GAM predicts that a (0001)-oriented film of V3Ru2Fe2 (thickness ≈ 12 Å, indices referred to the ordered cell) (remark: doubtful) has a density of states within about 0.2 eV of the Fermi level of 0.987 states/eV per atom, a spin polarisation near the Fermi level of -26.69 % and a largest spin moment on one atom of 2.513 μB.

optB88-vdW predicts that a monoclinic LaY5As6(010) slab (No. 12) (12.3 Å thin film) has a density of states within about 0.2 eV of the Fermi level of 0.242 states/eV per atom.

DFT-PBEsol gives a monoclinic Au2Cu3Al2(001) slab (No. 12) (12.6 Å thin film) a density of states within about 0.2 eV of the Fermi level of 0.372 states/eV per atom.

DFT-PBEsol predicts that a tetragonal Sc4TiIr5(110) slab (No. 123) (8.7 Å thin film) has a density of states within about 0.2 eV of the Fermi level of 0.700 states/eV per atom.

vdW-DF3-opt2 gives a (100)-oriented film of HfZrZn4 (thickness ≈ 8 Å, indexed as {11-20} in the underlying hexagonal cell) a density of states within about 0.2 eV of the Fermi level of 1.057 states/eV per atom.

hybrid DFT (HSE06) gives a (110)-oriented film of Co2Pt2NiAl (approximately 8 Å thick) a density of states within about 0.2 eV of the Fermi level of 0.280 states/eV per atom, a spin polarisation near the Fermi level of -17.78 % and a largest spin moment on one atom of 2.522 μB.

DFT-PBEsol predicts that a rhombohedral LaPt4Zn2Al(10-10) slab (No. 166) (3.7 Å thin film) has a density of states within about 0.2 eV of the Fermi level of 0.334 states/eV per atom.

DFT-PBEsol gives a B1 NpSb(001) slab (12.2 Å thin film) a density of states within about 0.2 eV of the Fermi level of 3.921 states/eV per atom, a spin polarisation near the Fermi level of 96.43 % and a largest spin moment on one atom of 3.646 μB.